DFT results

compound; symmetry; system; theory; upper cut-off frequency enclosing 50% of the integrated spectral thermal conductivity κ(ω) [cm^-1]; upper cut-off frequency enclosing 90% of the integrated spectral thermal conductivity κ(ω) [cm^-1]
RbAs; P2_12_12_1; at 300 kelvin; r2SCAN+rVV10; 26; 81
ZrMn3Ba4O12; R-3m; at 300 kelvin; r2SCAN+U; 62; 263
MnPt; P4/mmm; at 600 K; DFT-r2SCAN; 71; 140
MoHoB4; Pbam; at 300 kelvin; DFT-r2SCAN; 73; 137
CaRu2O6; Pnma; at 300 K; DFT-r2SCAN; 80; 206
Pd2La2O7; Fd-3m; at 600 kelvin; DFT-r2SCAN; 62; 211
ordered Cd0.2Zn0.8S; P3m1; at 300 kelvin; DFT-r2SCAN; 48; 99
In7Te10; R32; at 600 K; r2SCAN+rVV10; 12; 37
half-Heusler BiRhZr; -; at 300 kelvin; DFT-r2SCAN; 54; 97
Zn3GaCr8S16; R3m; at 600 K; DFT-r2SCAN; 68; 142
AlFeTeO6; P-31c; at 300 kelvin; r2SCAN+U; 91; 287
ScCuSrS3; Cmcm; at 600 kelvin; DFT-r2SCAN; 60; 191
β-copper tetraborate; -; at 600 kelvin; DFT-r2SCAN; 118; 516
Cu2Mg2Sr3As4; P-3m1; at 300 kelvin; DFT-r2SCAN; 62; 131
ScSiSe3; R-3; at 600 K; r2SCAN+rVV10; 49; 97
Sc5Si3; P6_3/mcm; at 600 kelvin; DFT-r2SCAN; 89; 195
MnCoMg14O16; P4/mmm; at 600 kelvin; r2SCAN+U; 100; 320
β-manganese(IV) oxide; P4_2/mnm; at 300 kelvin; r2SCAN+U; 151; 313
Al2CuAsSe2; I-4m2; at 300 kelvin; DFT-r2SCAN; 42; 111
Si3C; P-4m2; at 300 kelvin; DFT-r2SCAN; 135; 227
RuLaCa2O6; P-1; at 600 kelvin; DFT-r2SCAN; 54; 232
SnCr2TeO8; Cmmm; at 300 kelvin; r2SCAN+U; 97; 242
ZnNdAsO; P4/nmm; at 600 kelvin; DFT-r2SCAN; 63; 390
MgPtB2O6; R-3; at 300 kelvin; DFT-r2SCAN; 98; 220
Bi2CaSr2; P-3m1; at 300 kelvin; r2SCAN+rVV10; 29; 117
CuSrAs; P6_3/mmc; at 600 kelvin; DFT-r2SCAN; 65; 124
ThK2SeS2; C2/m; at 300 kelvin; r2SCAN+rVV10; 41; 133
MoTe2O7; P2_1/c; at 300 kelvin; DFT-r2SCAN; 35; 216
Cr3Mg2YS8; R-3m; at 600 kelvin; DFT-r2SCAN; 54; 171
AlB2-type zirconium boride; -; at 300 kelvin; DFT-r2SCAN; 141; 233
ordered Hg0.25Cd0.75Se; P-43m; at 300 kelvin; r2SCAN+rVV10; 41; 103
rooseveltite (bismuth(III) arsenate); -; at 300 kelvin; DFT-r2SCAN; 45; 349